r2SCAN+rVV10 gives In_4/m-HfO2(-111) with 2.3 terminal OH/nm² and 2.3 bridging OH/nm² (lowest-energy geometry found, no chemical reaction with the support) (remark: this method missed its lab check) a binding energy per atom against isolated adatoms (positive if bound) of 0.25 eV, an energy to detach one atom as an isolated adatom of 0.36 eV, a binding energy per atom against free atoms (positive if bound) of 1.86 eV and an energy to split into adsorbed clusters of 2 and 2 atoms of 0.52 eV. PBEsol gives a 2-atom Rh cluster on bare wurtzite ZnO(10-10) (lowest form found, unreacted with the surface) (remark: the same calculation in r2SCAN+rVV10 missed its lab check; the intact adatom is only metastable; rests on an intact structure that is metastable against reacting with the surface) a binding energy per atom against isolated adatoms (positive if bound) of 0.89 eV and an energy to detach one atom as an isolated adatom of 1.78 eV. rev-vdW-DF2 predicts that Mn_5 cluster on the clean MgO(100) surface (lowest-energy geometry found, no chemical reaction with the support) (remark: the same calculation in r2SCAN+rVV10 missed its lab check; a cluster changed between flat and heaped in this method) has a binding energy per atom against isolated adatoms (positive if bound) of 1.00 eV, an energy to detach one atom as an isolated adatom of 1.59 eV, a binding energy per atom against free atoms (positive if bound) of 1.87 eV and an energy to split into adsorbed clusters of 3 and 2 atoms of 2.68 eV. RPBE predicts that a 5-atom Fe cluster on Pt(111) (lowest form found, unreacted with the surface) (remark: the same calculation in r2SCAN+rVV10 missed its lab check) has a binding energy per atom against isolated adatoms (positive if bound) of 0.00 eV, an energy to detach one atom as an isolated adatom of 0.04 eV, an energy per atom relative to the bulk metal of 0.38 eV, a binding energy per atom against free atoms (positive if bound) of 3.89 eV and an energy to split into adsorbed clusters of 3 and 2 atoms of 0.23 eV. r2SCAN+rVV10 predicts that Pd_4 on low-temperature (α) cristobalite SiO2(101), 4.9 F·nm⁻² (lowest-energy geometry found, no chemical reaction with the support) (remark: this method missed its lab check; an atom lies within the surface) has a binding energy per atom against isolated adatoms (positive if bound) of 1.18 eV and an energy to detach one atom as an isolated adatom of 2.49 eV. HSE06+D3(BJ)//r2SCAN+rVV10 predicts that Fe_2 on clean β-Si3N4(0001) (lowest-energy geometry found, no chemical reaction with the support) (remark: the same calculation in r2SCAN+rVV10 missed its lab check; the surface is metastable, as it has a lower form) has a binding energy per atom against isolated adatoms (positive if bound) of -0.36 eV, an energy to detach one atom as an isolated adatom of -0.71 eV and a binding energy per atom against free atoms (positive if bound) of 4.01 eV. r2SCAN+rVV10 predicts that a 6-atom W cluster on bare monoclinic ZrO2(-111) (lowest form found, unreacted with the surface) (remark: this method missed its lab check; rests on an intact structure that is metastable against reacting with the surface) has a binding energy per atom against isolated adatoms (positive if bound) of 3.04 eV, an energy to detach one atom as an isolated adatom of 3.79 eV, an energy per atom relative to the bulk metal of 2.87 eV, a binding energy per atom against free atoms (positive if bound) of 5.48 eV, an energy to split into adsorbed clusters of 4 and 2 atoms of 4.50 eV and an energy to split into adsorbed clusters of 3 and 3 atoms of 4.99 eV. r2SCAN+rVV10 predicts that the Al_3 cluster on a 1T-SnS2 monolayer (lowest-energy geometry found, no chemical reaction with the support) (remark: this method missed its lab check; the intact adatom is only metastable; rests on an intact structure that is metastable against reacting with the surface) has a binding energy per atom against isolated adatoms (positive if bound) of 0.34 eV and an energy to detach one atom as an isolated adatom of 0.87 eV. r2SCAN+rVV10 predicts that Ti_6 on clean β-Mo2N(001) (lowest-energy geometry found, no chemical reaction with the support) (remark: this method missed its lab check; rests on an intact structure that is metastable against reacting with the surface; the slab's magnetism may be an artefact) has a binding energy per atom against isolated adatoms (positive if bound) of 0.62 eV and an energy to detach one atom as an isolated adatom of 1.03 eV. HSE06+D3(BJ)//r2SCAN+rVV10 gives Zn_4 on unpassivated Ge(100) p(2×2) (buckled-dimer reconstruction) (lowest-energy geometry found, no chemical reaction with the support) (remark: the same calculation in r2SCAN+rVV10 missed its lab check; may include a change of the surface itself) a binding energy per atom against isolated adatoms (positive if bound) of 0.21 eV, a binding energy per atom against free atoms (positive if bound) of 1.30 eV and an energy to split into adsorbed clusters of 2 and 2 atoms of 0.32 eV. r2SCAN+rVV10 predicts that Mn_2/θ-TaN(0001) with 1 ML NH occupying the next N sites (lowest-energy geometry found, no chemical reaction with the support) (remark: this method missed its lab check; rests on an intact structure that is metastable against reacting with the surface; the program warned about an electronic state; the slab's magnetism may be an artefact; an idealized termination) has a binding energy per atom against isolated adatoms (positive if bound) of -0.30 eV, an energy to detach one atom as an isolated adatom of -0.60 eV and a binding energy per atom against free atoms (positive if bound) of 2.33 eV. HSE06+D3(BJ)//r2SCAN+rVV10 predicts that Re_2 adsorbed on 4H-SiC(0001) precovered with 1 ML of H (one atop each topmost Si) (lowest-energy structure found, surface reactions included) (remark: the same calculation in r2SCAN+rVV10 missed its lab check; it reacts with the surface, and a lower structure may well be missing) has a binding energy per atom against isolated adatoms (positive if bound) of 1.10 eV and a binding energy per atom against free atoms (positive if bound) of 4.02 eV. PBEsol predicts that a cluster of 5 Re atoms on the clean W termination of WC(0001) (lowest-energy geometry found, no chemical reaction with the support) (remark: the same calculation in r2SCAN+rVV10 missed its lab check) has a binding energy per atom against isolated adatoms (positive if bound) of 0.49 eV, an energy to detach one atom as an isolated adatom of 0.81 eV, an energy per atom relative to the bulk metal of 1.22 eV, a binding energy per atom against free atoms (positive if bound) of 7.56 eV and an energy to split into adsorbed clusters of 3 and 2 atoms of 1.82 eV. rev-vdW-DF2 gives the Fe_3 cluster supported on bare rutile TiO2(110) (lowest-energy geometry found, no chemical reaction with the support) (remark: the same calculation in r2SCAN+rVV10 missed its lab check; depends on the slab's thickness) a binding energy per atom against isolated adatoms (positive if bound) of 0.33 eV, an energy to detach one atom as an isolated adatom of 0.83 eV, an energy per atom relative to the bulk metal of 1.82 eV and a binding energy per atom against free atoms (positive if bound) of 3.22 eV. RPBE predicts that Ni 5-atom cluster supported on TiN(111) with a complete F layer occupying the next layer of N sites (lowest-energy geometry found, no chemical reaction with the support) (remark: the same calculation in r2SCAN+rVV10 missed its lab check; a larger cell may hold a lower, longer shape; rests on an intact structure that is metastable against reacting with the surface; a cluster changed between flat and heaped in this method; an idealized termination; the flat form isn't level) has a binding energy per atom against isolated adatoms (positive if bound) of 1.25 eV, an energy to detach one atom as an isolated adatom of 1.71 eV, an energy per atom relative to the bulk metal of 2.06 eV, a binding energy per atom against free atoms (positive if bound) of 2.07 eV and an energy to split into adsorbed clusters of 3 and 2 atoms of 2.71 eV. RPBE predicts that a 2-atom Nb cluster on H-terminated Ru(0001), H in fcc sites at full monolayer coverage (lowest-energy geometry found, no chemical reaction with the support) (remark: the same calculation in r2SCAN+rVV10 missed its lab check; rests on an intact structure that is metastable against reacting with the surface) has a binding energy per atom against isolated adatoms (positive if bound) of -0.18 eV, an energy to detach one atom as an isolated adatom of -0.36 eV, an energy per atom relative to the bulk metal of 1.81 eV and a binding energy per atom against free atoms (positive if bound) of 4.57 eV. rev-vdW-DF2 predicts that a 5-atom In cluster on CH3-terminated Si(111), with one CH3 per top-layer Si atom (lowest-energy geometry found, no chemical reaction with the support) (remark: the same calculation in r2SCAN+rVV10 missed its lab check) has a binding energy per atom against isolated adatoms (positive if bound) of 1.20 eV, an energy to detach one atom as an isolated adatom of 1.61 eV, a binding energy per atom against free atoms (positive if bound) of 1.45 eV and an energy to split into adsorbed clusters of 3 and 2 atoms of 2.21 eV. r2SCAN+rVV10 predicts that a 4-atom Nb cluster on hydroxylated α-Al2O3(0001), with 15.3 bridging OH per nm² (lowest form found, unreacted with the surface) (remark: this method missed its lab check; may include a change of the surface itself; rests on an intact structure that is metastable against reacting with the surface) has a binding energy per atom against isolated adatoms (positive if bound) of 2.20 eV, an energy to detach one atom as an isolated adatom of 3.56 eV, an energy per atom relative to the bulk metal of 3.09 eV, a binding energy per atom against free atoms (positive if bound) of 3.67 eV and an energy to split into adsorbed clusters of 2 and 2 atoms of 3.44 eV. rev-vdW-DF2 predicts that a 4-atom W cluster on bare monoclinic WO3(001) (lowest form found, unreacted with the surface) (remark: the same calculation in r2SCAN+rVV10 missed its lab check; may include a change of the surface itself; an atom lies within the surface; rests on an intact structure that is metastable against reacting with the surface) has a binding energy per atom against isolated adatoms (positive if bound) of -0.26 eV, an energy to detach one atom as an isolated adatom of 0.00 eV, an energy per atom relative to the bulk metal of 2.14 eV and a binding energy per atom against free atoms (positive if bound) of 6.60 eV. rev-vdW-DF2 gives a 4-atom Al cluster on monolayer MoSe2 (lowest form found, unreacted with the surface) (remark: the same calculation in r2SCAN+rVV10 missed its lab check) a binding energy per atom against isolated adatoms (positive if bound) of 0.65 eV, an energy to detach one atom as an isolated adatom of 1.47 eV, an energy per atom relative to the bulk metal of 1.34 eV, a binding energy per atom against free atoms (positive if bound) of 2.01 eV and an energy to split into adsorbed clusters of 2 and 2 atoms of 1.82 eV. r2SCAN+rVV10 gives In_5 on bare CoSi2(111) terminated by a Si-Co-Si trilayer (lowest-energy geometry found, no chemical reaction with the support) (remark: this method missed its lab check; a much lower form may have been missed; a larger cell may hold a lower, longer shape; the flat form may be barely stable, or a saddle; the heaped form may be barely stable, or a saddle; the flat form isn't level) a binding energy per atom against isolated adatoms (positive if bound) of -0.27 eV, an energy to detach one atom as an isolated adatom of -0.79 eV, a binding energy per atom against free atoms (positive if bound) of 3.20 eV and an energy to split into adsorbed clusters of 3 and 2 atoms of -0.76 eV. r2SCAN+rVV10 gives Mn_4 cluster on the clean GaAs(110) surface (lowest-energy geometry found, no chemical reaction with the support) (remark: this method missed its lab check; may include a change of the surface itself; an atom lies within the surface; rests on an intact structure that is metastable against reacting with the surface; its magnetic state differs between methods) a binding energy per atom against isolated adatoms (positive if bound) of 0.20 eV, a binding energy per atom against free atoms (positive if bound) of 2.53 eV and an energy to split into adsorbed clusters of 2 and 2 atoms of 0.43 eV. HSE06+D3(BJ)//r2SCAN+rVV10 predicts that Re_2 supported on single-layer h-BN (lowest-energy geometry found, no chemical reaction with the support) (remark: the same calculation in r2SCAN+rVV10 missed its lab check) has a binding energy per atom against isolated adatoms (positive if bound) of 1.31 eV, an energy to detach one atom as an isolated adatom of 2.63 eV and a binding energy per atom against free atoms (positive if bound) of 1.66 eV.